Simulation summary

compound, symmetry, theory, remark, excess enthalpy over a mechanical mixture of P3m1 ZnGeTe and P3m1 ZnGeSe [meV per atom]
Zn4Ge4TeSe3, P3m1, MACE-MPA-0 (machine-learned potential), doubtful: the cell and its end members may not have kept one structure, 3.693
trigonal Ge4 Se1 Te3 Zn4, P3m1, vdW-DF3-opt2, doubtful: the cell and its end members may not have kept one structure, 6.454